Calculated properties

crystal, space group, system, method, remark, electron affinity (EA) [eV], observed
SrCaGe, Pnma, "(001) surface, 9.2 Å film", HSE06@PBE, -, 2.29, -
GaSb (110) surface, -, 13.0 Å thick film, LDA, -, 4.14, "electron affinity = 4.06 eV (single crystal, (110) face, photoelectric threshold minus gap)"
CsNiCl3, P63/mmc, "(11-20) surface, 7.1 Å film", PBEsol, -, 4.31, -
Na2SO4-V (010) surface, -, 4.9 Å thick film, PBEsol, -, 1.82, -
β-GaS, -, "2D slab, 3 layers thick", HSE06@PBE, -, 3.74, -
AlPO4 (001) surface, P21, 13.5 Å thick film, HSE06, -, 2.87, -
CdCl2-type CoCl2, -, "2D slab, 1L", rev-vdW-DF2, -, 6.27, -
CdCl2-type NiI2, -, "2D slab, 2 layers thick", PBEsol, not the ground state, 5.03, -